First-principles data

- monoclinic Nb₄CN₃ [Pm]: MACE-MPA-0 (machine-learned potential) formation enthalpy -0.75 eV per atom
- trigonal Mn₅Hg₃S₈ [P3m1]: PBEsol (remark: not the ground state) formation enthalpy -0.30 eV per atom
- HfIn6 [Fm-3m]: rMS-RPBEl formation enthalpy -0.06 eV per atom
- tetragonal ScRu₂GeP [I4mm]: LDA formation enthalpy -0.82 eV per atom
- hexagonal MoRhNi [P6₃/mmc]: PBEsol formation enthalpy 0.06 eV per atom
- cubic MnNi₇ [Fm3̄m]: r2SCAN formation enthalpy -0.09 eV per atom
- tetragonal TaNb₂Si₂ [P4/mbm]: r2SCAN formation enthalpy -0.69 eV per atom
- tetragonal SrZrO₂Te [P4mm]: WC formation enthalpy -2.62 eV per atom
- rhombohedral GaBiTe₂ [R3̄m]: MS0 formation enthalpy -0.16 eV per atom
- cubic ZrRh₃B [Pm3̄m]: PBEsol formation enthalpy -0.76 eV per atom
- triclinic MnAl₂S₂Se₂ [P1]: r2SCAN formation enthalpy -1.14 eV per atom
- monoclinic Mg₂AgZnHg₂ [C2/m]: PET-MAD-S 1.6 (machine-learned potential) formation enthalpy -0.05 eV per atom
- monoclinic In₂Al₂N₃As [Pm]: PBEsol formation enthalpy -0.37 eV per atom
- infinite-layer SrCuO₂: BLYP formation enthalpy -1.93 eV per atom
- cubic Zr₃MnO [Pm3̄m]: PBEsol formation enthalpy -1.02 eV per atom
- hexagonal TaGe [P6̄m2]: r2SCAN+D3(BJ)-ATM formation enthalpy -0.14 eV per atom
- tetragonal Ta₂VC₂Si [I4mm]: HSE06 formation enthalpy -0.32 eV per atom
- tetragonal CrAu₂Pd [P4/mmm]: r2SCAN formation enthalpy -0.16 eV per atom
- orthorhombic Mg₅CdS₃Se₃ [Pmm2]: PBEsol+D3(BJ) formation enthalpy -1.30 eV per atom
- monoclinic HfTi₄Mn [C2/m]: LDA (remark: doubtful: it includes the strain energy of another functional's geometry) formation enthalpy -0.08 eV per atom
- hexagonal LaSeF [P6̄m2]: r2SCAN formation enthalpy -3.36 eV per atom
- ZrTiAg [I4mm]: r2SCAN+SOC formation enthalpy -0.06 eV per atom
- Y3NO3 [R-3m]: r2SCAN+rVV10 formation enthalpy -3.26 eV per atom
- hexagonal LiBaSb [P6̄m2]: PBEsol formation enthalpy -0.92 eV per atom
- rhombohedral NaIrSe₂ [R3̄m]: PET-OMAD-S (machine-learned potential) formation enthalpy -0.59 eV per atom
- orthorhombic Ca₃Ag₂Zn [Cmmm]: HSE06 formation enthalpy -0.23 eV per atom
- monoclinic GaSbSeTe₂ [C2/m]: HSE06+D3(BJ) (remark: doubtful: it relaxed to a cell whose proportions differ from the given one's by over 8%) formation enthalpy -0.27 eV per atom
- LaInSi2 [P-3m1]: r2SCAN+SOC formation enthalpy -0.46 eV per atom
- triclinic In₅GaN₂P₂As₂ [P1]: r2SCAN formation enthalpy -0.18 eV per atom
- tetragonal Pb₄HgS₃Se₂ [I4mm]: r2SCAN+SOC (remark: doubtful: it includes the strain energy of another functional's geometry) formation enthalpy -0.46 eV per atom
- orthorhombic Ti₃TeSe [Cmcm]: rVV10 formation enthalpy -0.67 eV per atom
- monoclinic Zn₂WO₄ [C2/c]: HSE06 formation enthalpy -1.61 eV per atom